Compound; Space group; System; Method; Remark; Result
Pd5CdP; No. 123; DFT-r2SCAN optimised crystal structure; r²SCAN + Boltzmann transport with a constant relaxation time; "this method missed its lab check on Hall coefficients for a constant mean free path; the mean Hall coefficient's sign depends on the scattering that is assumed"; "ordinary Hall coefficient R_0 at 295 K in a weak field parallel to a (negative for electron-like carriers) 0.735 ×10⁻¹⁰ m³/C; ordinary weak-field Hall coefficient at 295 K with the field along the c axis (negative for electron-like carriers) -2.20 ×10⁻¹⁰ m³/C; ordinary Hall effect (OHE) coefficient averaged over orientations at 295 K (weak field, negative for electrons) -0.244 ×10⁻¹⁰ m³/C"
clean NiSi(010) (Pnma setting, b the shortest axis); -; "C atom (in C5CrO5; bonded to O and Cr, and to Ni of the surface) of reacted Cr(CO)6 (split into C5CrO5 (on Ni and Si) and CO (on Ni)), adsorbed at a surface density of 0.89 × 10¹⁴ per cm²"; PBEsol ΔSCF on r²SCAN+rVV10 geometries; "its lab check passed, but had no case like this; the thin slab distorts; the surface is metastable, as it has a lower form; other products may be lower"; Fermi-referenced C 1s XPS binding energy calibrated to a single measured peak 285.97 eV